First-principles data

BiSbSeTe$_{2}$ [No. 166], two-dimensional crystal, thickness 1 layer by rev-vdW-DF2 => formation enthalpy -0.18 eV/atom
Hf$_{2}$NiSi$_{3}$ [No. 69], neutral V$_{Ni}$, 36-atom supercell, referenced to the pure elements by r2SCAN+rVV10 => defect formation enthalpy ΔH$_{f}$ 1.33 eV